{"compound": "CO2-III", "space_group": "Cmce", "method": "r2SCAN+D3(BJ)", "relative energy E_rel (reference: P42/mnm structure) [meV per atom]": -0.49}
{"compound": "CSe2", "space_group": "Pbcn", "method": "PBEsol+D3", "remark": "doubtful: it includes the strain energy of another functional's geometry", "relative energy E_rel (reference: P42/mnm structure) [meV per atom]": -19.14}